Formula	Space group	Theory	Bulk modulus B [GPa]
ScMgPtAu	No. 216	r2SCAN	122
CePdGe2	No. 63	r2SCAN	94
KBeP	No. 12	r2SCAN+rVV10	32
titanium monoselenide	No. 62	PBE	105